DFT results

Sr₂Ag₂AsPO₈ (No. 38)
functional: HSE06
formation energy from the elements: -1.99 eV per atom